Calculated properties

formula & symmetry & case & method & remark & result \\
\hline
Ir2RhCu21 & P2/m & - & DFT-r2SCAN & - & DOS within ~0.4 eV of E_F 0.474 states/eV per atom \\
CrPt2Cu & P4/mmm & - & DFT-PBEsol & - & DOS within ~0.4 eV of E_F 0.572 states/eV per atom; Voigt–Reuss–Hill shear modulus 118.8 GPa; E_Hill 304.2 GPa; max. Γ phonon freq. (computed cell) 302.0 cm^-1; maximum atom-resolved spin moment 2.007 μB; Voigt-Reuss-Hill Poisson ratio ν_VRH 0.280 \\
MnFe8Ni3 & Pmmm & at 2.5 GPa & OFR2 & - & DOS within ~0.4 eV of E_F 0.877 states/eV per atom; near-E_F spin polarization -48.58 %; maximum atom-resolved spin moment 3.287 μB \\
ordered Ta1.75Nb0.25C & Pm & - & DFT-HSE06 & - & DOS within ~0.4 eV of E_F 0.176 states/eV per atom \\
AuZn5 & P2_1/m & -2.25% biaxial strain in the (010) plane, other dimensions held & DFT (LDA) & - & DOS within ~0.4 eV of E_F 0.247 states/eV per atom \\
PbCdSn2TeSe3 & Pmm2 & - & DFT-PBEsol & doubtful & DOS within ~0.4 eV of E_F 0.132 states/eV per atom \\
AgAlTe2 & Amm2 & - & SOGGA & - & DOS within ~0.4 eV of E_F 0.194 states/eV per atom \\
B7N5P2 & R3m & +1.5% biaxial strain in the (11-20) plane & DFT-PBEsol & - & DOS within ~0.4 eV of E_F 0.074 states/eV per atom; E(ε) − E(0) 7.042 meV/atom; direction-averaged in-plane stress σ_ip (positive for tension) 10.07 GPa \\